Calculated properties

| crystal | system | functional | remark | ΔE<sub>B</sub>(O 1s, initial state) with respect to the pristine-film O average [eV] | initial-state O 1s core-level binding energy shift relative to the same atom in the defect-free structure [eV] |
|---|---|---|---|---|---|
| amorphous InGaZnO<sub>4</sub> with a low mass density of 5.24 g cm⁻³ | O atom (bonded to 2 In and 1 Ga; 2.69 Å from the defect) at an O vacancy holding two H (charge 0; as two H on metals; the missing O was bonded to 2 In and 1 Ga; nearest metals Ga at 1.8 Å, In at 2.3 Å, In at 2.4 Å, Ga at 3.2 Å and Ga at 3.4 Å) | r²SCAN | not checked against measurements; a learned potential made the glass; with the core hole its sign may differ | 0.14 | 0.37 |